- CoAgAl2 [#225], (110) surface plane, 6.4 Å thick film: r2SCAN surface energy 1.20 J/m2